Calculated properties

monoclinic rubidium calcium cobalt bromide RbCaCoBr5 (#15); r2SCAN+U+rVV10; electron DOS effective mass 23 m₀; N_c at 300 K 2.8e+21 cm^-3; energy offset of the next same-spin conduction band 0.00 eV; hole effective mass 8.9 m₀; hole DOS mass m_dh 11 m₀; effective density of states for holes at T = 300 K 9.6e+20 cm^-3
NiCo3O8 (R-3m); r2SCAN+U+rVV10; electron DOS effective mass 5.0 m₀; N_c at 300 K 2.8e+20 cm^-3; energy offset of the next same-spin conduction band 0.06 eV; hole effective mass 2.3 m₀; hole DOS mass m_dh 6.5 m₀; effective density of states for holes at T = 300 K 4.2e+20 cm^-3
monoclinic iron chromium vanadium oxide FeCrV2O8 (#12); r2SCAN+U; electron DOS effective mass 18 m₀; N_c at 300 K 2e+21 cm^-3; energy offset of the next same-spin conduction band 0.02 eV; hole effective mass 10 m₀; hole DOS mass m_dh 9.0 m₀; effective density of states for holes at T = 300 K 6.8e+20 cm^-3
LiCrAmF6 (P21/c); r2SCAN+U; electron DOS effective mass 5.5 m₀; N_c at 300 K 3.3e+20 cm^-3; energy offset of the next same-spin conduction band 0.00 eV; opposite-spin CB edge relative to the overall CB minimum 2.18 eV; hole effective mass 50 m₀; hole DOS mass m_dh 19 m₀
orthorhombic lanthanum neptunium fluoride LaNpF6 (#44); r²SCAN; electron DOS effective mass 31 m₀; N_c at 300 K 4.3e+21 cm^-3; energy offset of the next same-spin conduction band 0.00 eV; opposite-spin CB edge relative to the overall CB minimum 0.10 eV; hole DOS mass m_dh 42 m₀; effective density of states for holes at T = 300 K 6.8e+21 cm^-3
monoclinic Cd3(TeO3)2Cl2 (#12); r2SCAN+rVV10; electron DOS effective mass 1.8 m₀; N_c at 300 K 5.8e+19 cm^-3; energy offset of the second conduction band from the first 0.47 eV; hole effective mass 1.3 m₀; hole DOS mass m_dh 2.1 m₀; effective density of states for holes at T = 300 K 7.4e+19 cm^-3
orthorhombic C3H6P2O3 (#31); r2SCAN+rVV10; electron DOS effective mass 5.9 m₀; N_c at 300 K 3.6e+20 cm^-3; energy offset of the second conduction band from the first 0.00 eV; hole effective mass 7.4 m₀; hole DOS mass m_dh 14 m₀; effective density of states for holes at T = 300 K 1.3e+21 cm^-3
orthorhombic strontium beryllium uranium sulfide Sr2BeUS5 (#36); r²SCAN; electron DOS effective mass 9.8 m₀; N_c at 300 K 7.7e+20 cm^-3; energy offset of the next same-spin conduction band 0.00 eV; hole effective mass 1.4 m₀; hole DOS mass m_dh 2.4 m₀; effective density of states for holes at T = 300 K 9.3e+19 cm^-3
K4AgCu3F12 (Im-3m); r²SCAN; electron DOS effective mass 2.1 m₀; N_c at 300 K 7.5e+19 cm^-3; energy offset of the next same-spin conduction band 0.16 eV; hole effective mass 0.65 m₀; hole DOS mass m_dh 2.4 m₀; effective density of states for holes at T = 300 K 9.3e+19 cm^-3
monoclinic americium tantalum oxide Am3TaO6 (#14); r²SCAN; electron DOS effective mass 12 m₀; N_c at 300 K 1.1e+21 cm^-3; energy offset of the next same-spin conduction band 0.00 eV; opposite-spin CB edge relative to the overall CB minimum 0.90 eV; hole effective mass 19 m₀; hole DOS mass m_dh 16 m₀
rhombohedral copper chromium diselenide (#160); r²SCAN; electron DOS effective mass 7.6 m₀; N_c at 300 K 5.3e+20 cm^-3; energy offset of the next same-spin conduction band 0.55 eV; hole effective mass 0.87 m₀; hole DOS mass m_dh 1.2 m₀; effective density of states for holes at T = 300 K 3.4e+19 cm^-3
rhombohedral rubidium lanthanum uranium selenide Rb3La3USe8 (#166); r2SCAN+rVV10; electron DOS effective mass 8.7 m₀; N_c at 300 K 6.5e+20 cm^-3; energy offset of the next same-spin conduction band 0.06 eV; hole effective mass 18 m₀; hole DOS mass m_dh 8.6 m₀; effective density of states for holes at T = 300 K 6.3e+20 cm^-3
FeInO3 (R-3); r2SCAN+U; electron DOS effective mass 12 m₀; N_c at 300 K 1e+21 cm^-3; energy offset of the next same-spin conduction band 0.06 eV; hole effective mass 4.6 m₀; hole DOS mass m_dh 13 m₀; effective density of states for holes at T = 300 K 1.2e+21 cm^-3
tetragonal Bi2Cu2HfO4S2 (#139); r²SCAN; electron DOS effective mass 0.31 m₀; N_c at 300 K 4.3e+18 cm^-3; energy offset of the second conduction band from the first 0.82 eV; hole effective mass 1.0 m₀; hole DOS mass m_dh 3.0 m₀; effective density of states for holes at T = 300 K 1.3e+20 cm^-3
trigonal BaZnAsH (#156); r²SCAN; electron DOS effective mass 0.32 m₀; N_c at 300 K 4.6e+18 cm^-3; energy offset of the second conduction band from the first 2.14 eV; hole effective mass 0.70 m₀; hole DOS mass m_dh 1.4 m₀; effective density of states for holes at T = 300 K 4e+19 cm^-3
monoclinic titanium vanadium oxide Ti3V2O9 (#15); r2SCAN+U; electron DOS effective mass 6.2 m₀; N_c at 300 K 3.8e+20 cm^-3; energy offset of the next same-spin conduction band 0.19 eV; hole effective mass 11 m₀; hole DOS mass m_dh 10 m₀; effective density of states for holes at T = 300 K 8.1e+20 cm^-3
monoclinic LaFe4Cm3O12 (#6); r2SCAN+U; electron DOS effective mass 8.0 m₀; N_c at 300 K 5.6e+20 cm^-3; energy offset of the next same-spin conduction band 0.00 eV; opposite-spin CB edge relative to the overall CB minimum 0.01 eV; hole effective mass 4.7 m₀; hole DOS mass m_dh 7.2 m₀
rhombohedral bismuth cadmium indium oxide BiCd2InO6 (#146); r²SCAN; electron DOS effective mass 0.17 m₀; N_c at 300 K 1.8e+18 cm^-3; energy offset of the second conduction band from the first 4.15 eV; hole effective mass 4.2 m₀; hole DOS mass m_dh 12 m₀; effective density of states for holes at T = 300 K 1.1e+21 cm^-3
K2B4O5(OH)4·H2O (P-1); r²SCAN; electron DOS effective mass 0.61 m₀; N_c at 300 K 1.2e+19 cm^-3; energy offset of the second conduction band from the first 1.70 eV; hole effective mass 37 m₀; hole DOS mass m_dh 16 m₀; effective density of states for holes at T = 300 K 1.6e+21 cm^-3
trigonal AlSiP (#156); r²SCAN; electron DOS effective mass 1.1 m₀; N_c at 300 K 2.7e+19 cm^-3; energy offset of the second conduction band from the first 0.44 eV; hole effective mass 0.53 m₀; hole DOS mass m_dh 1.3 m₀; effective density of states for holes at T = 300 K 3.8e+19 cm^-3
monoclinic rubidium potassium thallium fluoride Rb2KTl3F6 (#12); r²SCAN; electron DOS effective mass 1.0 m₀; N_c at 300 K 2.5e+19 cm^-3; energy offset of the second conduction band from the first 0.31 eV; hole effective mass 5.0 m₀; hole DOS mass m_dh 11 m₀; effective density of states for holes at T = 300 K 9.5e+20 cm^-3
tetragonal K(IF5)2(HF2) (#140); r²SCAN; electron DOS effective mass 1.8 m₀; N_c at 300 K 5.9e+19 cm^-3; energy offset of the second conduction band from the first 0.24 eV; hole effective mass 13 m₀; hole DOS mass m_dh 14 m₀; effective density of states for holes at T = 300 K 1.3e+21 cm^-3
cubic double perovskite Sr2ScTaO6; r²SCAN; electron DOS effective mass 1.9 m₀; N_c at 300 K 6.3e+19 cm^-3; energy offset of the second conduction band from the first 0.00 eV; hole effective mass 2.0 m₀; hole DOS mass m_dh 5.8 m₀; effective density of states for holes at T = 300 K 3.5e+20 cm^-3
orthorhombic cesium manganese fluoride CsMn2F6 (#74); r2SCAN+U; electron DOS effective mass 0.54 m₀; N_c at 300 K 9.9e+18 cm^-3; energy offset of the next same-spin conduction band 0.12 eV; opposite-spin CB edge relative to the overall CB minimum 3.01 eV; hole effective mass 1.0 m₀; hole DOS mass m_dh 0.58 m₀